Computed values

a-In-Zn-O (cation ratio In:Zn = 1:5), Zn atom (bonded to 4 O at 1.96 to 2.06 Å) (the lower in coupling of 2 such), undefected host, quenched structure no. 4 by HSE06 on r²SCAN geometries (remark: such values missed their lab check; a learned potential made the glass) -> ⁶⁷Zn quadrupole coupling constant (C_Q) 34.5 MHz
a-In-Zn-O (cation ratio In:Zn = 1:2), Zn atom (bonded to 4 O; 3.63 Å from the defect) at an O vacancy (charge +2; the missing O was bonded to 2 In and 2 Zn; nearest metals In at 2.2 Å, Zn at 2.2 Å, In at 2.3 Å, Zn at 2.8 Å and Zn at 3.4 Å) by HSE06 on r²SCAN geometries (remark: such values missed their lab check; a learned potential made the glass) -> ⁶⁷Zn quadrupole coupling constant (C_Q) 15.4 MHz
amorphous Ga-Zn oxide (Ga:Zn = 1:5), Zn atom (bonded to 4 O at 1.93 to 2.15 Å), defect-free, quenched sample 5 by r2SCAN (remark: such values missed their lab check; a learned potential made the glass) -> ⁶⁷Zn quadrupole coupling constant (C_Q) 24.7 MHz, η (EFG) 0.51
a-Ga-Zn-O (cation ratio Ga:Zn = 1:2), Zn atom (bonded to 4 O; to 5 O without the defect; 3.68 Å from the defect) at an O vacancy holding one H (charge -1; as H on metal; the missing O was bonded to 1 Ga and 3 Zn; nearest metals Ga at 1.8 Å, Zn at 2.1 Å, Zn at 2.2 Å, Zn at 2.8 Å and Zn at 3.2 Å) by HSE06 on r²SCAN geometries (remark: such values missed their lab check; a learned potential made the glass; metals trap two of the electrons, and in HSE06 such forms are almost never as stable as charge +1) -> ⁶⁷Zn quadrupole coupling constant (C_Q) -14.6 MHz
amorphous multicomponent oxide with In, Ga and Zn cations in a mole ratio of 1:4:1, Zn atom (bonded to 4 O; 3.72 Å from the defect) at interstitial H (charge -1; as a hydroxyl; nearest metals Ga at 2.4 Å, Ga at 2.5 Å, Ga at 2.6 Å, Ga at 3.0 Å and In at 3.1 Å) by LAK on r²SCAN geometries (remark: such values missed their lab check; a learned potential made the glass; metals trap two of the electrons, and in HSE06 such forms are almost never as stable as charge +1) -> ⁶⁷Zn quadrupole coupling constant (C_Q) 26.4 MHz
amorphous In-Ga-Zn oxide (In:Ga:Zn = 1:1:4), Zn atom (bonded to 4 O; 2.81 Å from the defect) at an O vacancy holding one H (charge +1; as H on metal; the missing O was bonded to 1 Ga and 2 Zn; nearest metals Ga at 1.8 Å, Zn at 2.1 Å, Zn at 2.8 Å, Zn at 3.2 Å and Zn at 3.3 Å) by LAK on r²SCAN geometries (remark: such values missed their lab check; a learned potential made the glass) -> ⁶⁷Zn quadrupole coupling constant (C_Q) -32.2 MHz
a-In-Zn-O (cation ratio In:Zn = 1:3), Zn atom (bonded to 5 O at 1.94 to 2.44 Å), undefected host, quenched structure no. 7 by HSE06 on r²SCAN geometries (remark: such values missed their lab check; a learned potential made the glass) -> ⁶⁷Zn quadrupole coupling constant (C_Q) 24.1 MHz
a-In-Zn-O (cation ratio In:Zn = 1:1), Zn atom (with a share of the trapped electrons; neighbours O at 1.98, 2.02 and 2.10 Å; nearest metal In at 2.72 Å; 4.08 Å from the defect) at interstitial H (charge -1; as a hydroxyl; nearest metals Zn at 2.5 Å, Zn at 2.6 Å, Zn at 2.7 Å, In at 2.9 Å and Zn at 3.2 Å) by r2SCAN (remark: such values missed their lab check; a learned potential made the glass; it may ionize in a larger cell; metals trap two of the electrons, and in HSE06 such forms are almost never as stable as charge +1) -> ⁶⁷Zn quadrupole coupling constant (C_Q) 15.1 MHz, η (EFG) 0.31
amorphous In-Ga-Zn oxide (In:Ga:Zn = 1:3:6), Zn atom (bonded to 3 O; to 4 O without the defect; 2.57 Å from the defect) at an O vacancy holding two H (charge +2; as one H on metal and a hydroxyl; the missing O was bonded to 2 Ga and 1 Zn; nearest metals Ga at 1.8 Å, Ga at 1.9 Å, Zn at 2.6 Å, Zn at 3.2 Å and Ga at 3.4 Å) by r2SCAN (remark: such values missed their lab check; a learned potential made the glass) -> ⁶⁷Zn quadrupole coupling constant (C_Q) 56.2 MHz, η (EFG) 0.35
amorphous Ga-Zn oxide (Ga:Zn = 1:1), Zn atom (neighbours O at 1.91, 2.01 and 2.06 Å; H at 1.64 Å; nearest metal Zn at 2.87 Å; 1.64 Å from the defect) at an O vacancy holding one H (charge -1; as H on metal; the missing O was bonded to 2 Ga and 1 Zn; nearest metals Ga at 1.4 Å, Ga at 2.0 Å, Zn at 2.0 Å, Ga at 3.3 Å and Ga at 3.5 Å) by r2SCAN (remark: such values missed their lab check; a learned potential made the glass; metals trap two of the electrons; includes a lasting rearrangement of the glass) -> ⁶⁷Zn quadrupole coupling constant (C_Q) -24.6 MHz, η (EFG) 0.70
underdense amorphous InGaZnO4 of density 4.75 g/cm³, Zn atom (bonded to 4 O; 2.43 Å from the defect) at an O vacancy holding one H (charge -1; as H on metal; the missing O was bonded to 2 In, 1 Ga and 1 Zn; nearest metals In at 1.7 Å, Ga at 2.0 Å, In at 2.4 Å, Zn at 2.7 Å and Zn at 3.4 Å) by HSE06 on r²SCAN geometries (remark: such values missed their lab check; a learned potential made the glass; it may ionize in a larger cell; metals trap two of the electrons, and in HSE06 such forms are almost never as stable as charge +1) -> ⁶⁷Zn quadrupole coupling constant (C_Q) 25.7 MHz